Task: estimate the HSE06 result for Ag2 Ba1 Ge1 S3 Se1 in No. 8.
Answer: calculated energy band gap 1.44 eV

Task: estimate the r2SCAN result for Co1 Hf1 Pt1 Rh1 in No. 47.
Answer: calculated energy band gap 0.00 eV

Q: What does HSE06 give for Lu1 O12 Y7 in No. 24?
A: The calculated energy band gap is 5.60 eV.

Task: estimate the HSE06 result for C6H4CuN6O4 in No. 12.
Answer: calculated energy band gap 3.68 eV

Q: What does r2SCAN give for Ag1 F5 In1 in No. 71?
A: The calculated energy band gap is 0.92 eV.

Task: estimate the r2SCAN result for Mg4 Pd1 Y1 in No. 51.
Answer: calculated energy band gap 0.00 eV

Task: estimate the r2SCAN result for Fe1 Mn1 S3 Tl1 in No. 2.
Answer: calculated energy band gap 0.00 eV

Task: estimate the HSE06 result for Sr2Mn2CmO7 in No. 107.
Answer: calculated energy band gap 0.00 eV